Calculated properties

NbCu intermetallic (No. 194), (11-20) surface plane, t$_{film}$ = 8.0 Å by RPBE -> E$_{vac}$ − E$_F$ 4.45 eV
CoCu$_2$ intermetallic (No. 139), (001) surface plane, t$_{film}$ = 22.5 Å by RPBE -> E$_{vac}$ − E$_F$ 4.36 eV